Simulation summary

crystal & symmetry & case & method & remark & result \\
\hline
CaAl2Si2 & P-3m1 & (11-20) surface, 6.2 Å film & PBEsol+D3 & - & density of states N(E) averaged over approximately EF ± 0.2 eV 0.285 states/eV per atom \\
ZrGa3 & - & (100)-oriented film, about 10 Å thick & DFT (PBEsol) & - & density of states N(E) averaged over approximately EF ± 0.2 eV 0.597 states/eV per atom \\
LaRu3SiSb(11-20) surface & P-6m2, hexagonal & 5.7 Å film & DFT (PBE) & - & density of states N(E) averaged over approximately EF ± 0.2 eV 1.110 states/eV per atom \\
TiSi(010) surface & Cmmm, orthorhombic & 6.3 Å film & DFT (LDA) & - & density of states N(E) averaged over approximately EF ± 0.2 eV 0.782 states/eV per atom \\
PbSnSSe & P3m1, trigonal & - & DFT (PBEsol) & - & density of states N(E) averaged over approximately EF ± 0.2 eV 0.083 states/eV per atom \\
Ta2ZrN3(10-10) surface & P-62m, hexagonal & 13.7 Å film & DFT (PBE) & - & density of states N(E) averaged over approximately EF ± 0.2 eV 0.366 states/eV per atom \\
FeCo2Pt & Pmmm, orthorhombic & - & DFT (PBE) & - & density of states N(E) averaged over approximately EF ± 0.2 eV 0.973 states/eV per atom; average Fermi velocity 2.983 10⁵ m/s; spin polarization near the Fermi level -53.70 %; largest local spin magnetic moment μ_spin 2.675 Bohr magnetons \\
AlW2 & Fmmm, orthorhombic & - & DFT (PBE) & - & density of states N(E) averaged over approximately EF ± 0.2 eV 0.533 states/eV per atom; average Fermi velocity 5.613 10⁵ m/s \\
NbSiC2(11-20) surface & P63mc, hexagonal & 8.0 Å film & DFT (PBE) & - & density of states N(E) averaged over approximately EF ± 0.2 eV 0.398 states/eV per atom \\
NaTl & - & (001)-oriented film, about 8 Å thick & DFT (PBEsol) & - & density of states N(E) averaged over approximately EF ± 0.2 eV 0.666 states/eV per atom \\
CoCu(11-20) surface & P-6m2, hexagonal & 9.9 Å film & RPBE & - & density of states N(E) averaged over approximately EF ± 0.2 eV 1.012 states/eV per atom; spin polarization near the Fermi level -69.45 %; largest local spin magnetic moment μ_spin 1.818 Bohr magnetons \\
AgCu2Sn & Pmn21 & (100) surface, 6.7 Å film & DFT (r2SCAN) & - & density of states N(E) averaged over approximately EF ± 0.2 eV 0.367 states/eV per atom \\
1T-CrTe2 & - & isolated sheet, 1 layer & r2SCAN+rVV10 & - & density of states N(E) averaged over approximately EF ± 0.2 eV 0.425 states/eV per atom; spin polarization near the Fermi level 49.26 %; largest local spin magnetic moment μ_spin 2.982 Bohr magnetons \\
fluorite-type AuGa2(111) surface & - & 10.5 Å film & DFT (PBE) & - & density of states N(E) averaged over approximately EF ± 0.2 eV 0.422 states/eV per atom \\
Fe2CoPd & P4/mmm & (110) surface, 7.6 Å film & DFT (PBE) & - & density of states N(E) averaged over approximately EF ± 0.2 eV 0.842 states/eV per atom; largest local spin magnetic moment μ_spin 3.091 Bohr magnetons \\
PdNiAg2 & Pmmm, orthorhombic & - & DFT (PBE) & doubtful & density of states N(E) averaged over approximately EF ± 0.2 eV 0.953 states/eV per atom; spin polarization near the Fermi level -54.97 % \\
MoNiSi & F-43m & (110) surface, 5.9 Å film & BLYP & - & density of states N(E) averaged over approximately EF ± 0.2 eV 0.817 states/eV per atom; spin polarization near the Fermi level 43.19 %; largest local spin magnetic moment μ_spin 0.775 Bohr magnetons \\
MoGeSi & I4mm & - & rev-vdW-DF2 & - & density of states N(E) averaged over approximately EF ± 0.2 eV 0.126 states/eV per atom \\
AlRu & - & (110)-oriented film, about 8 Å thick, with Zr for the outermost Al & PW91 & - & density of states N(E) averaged over approximately EF ± 0.2 eV 0.726 states/eV per atom \\
NiFe & - & (001)-oriented film, about 9 Å thick ({110} on the underlying cubic axes), with Ru for the outermost Fe & DFT (LDA) & - & density of states N(E) averaged over approximately EF ± 0.2 eV 1.548 states/eV per atom; spin polarization near the Fermi level -12.60 %; largest local spin magnetic moment μ_spin 2.622 Bohr magnetons \\
NbBiCl & P3m1, trigonal & isolated sheet, 2 layers & DFT (PBE) & doubtful: the differences between the cells may be largely numerical noise or rounding & density of states N(E) averaged over approximately EF ± 0.2 eV 0.552 states/eV per atom \\
ZrSeTe & P3m1, trigonal & - & LDA (VWN) & - & density of states N(E) averaged over approximately EF ± 0.2 eV 0.271 states/eV per atom; average Fermi velocity 4.302 10⁵ m/s \\
O'3-NaNiO2(100) surface & - & 10.0 Å film & DFT (PBEsol) & doubtful & density of states N(E) averaged over approximately EF ± 0.2 eV 0.229 states/eV per atom; spin polarization near the Fermi level -44.70 % \\
FePtNi2(110) surface & Imma, orthorhombic & 6.3 Å film & BLYP & - & density of states N(E) averaged over approximately EF ± 0.2 eV 0.934 states/eV per atom; spin polarization near the Fermi level -58.81 %; largest local spin magnetic moment μ_spin 3.093 Bohr magnetons \\